First-principles data

[DD-PBE0 on HSE06 geometries] monoclinic ZrO2 (P21/c), Cu on Zr's site, charge -2, spin 1/2, about C1 symmetry, nucleus: Zr with 7 O at 1.99 to 2.29 Å, 3.75 Å from the atom with the most spin (remark: not checked against measurements): C_Q(⁹¹Zr) = -31.4 MHz
[r2SCAN on HSE06 geometries] ordered Hf0.5Zr0.5O2 (#7), V(O), polar orthorhombic phase, Hf and Zr in alternate (001) planes, charge +1, spin 1/2, on the O site with 1 Hf and 2 Zr at a mean 2.11 Å, about C1 symmetry, nucleus: Zr with 6 O at 2.10 to 2.22 Å, with the most spin: C_Q(⁹¹Zr) = -56.5 MHz, spin-up minus spin-down electron count in the atom's Voronoi cell = 0.276 electrons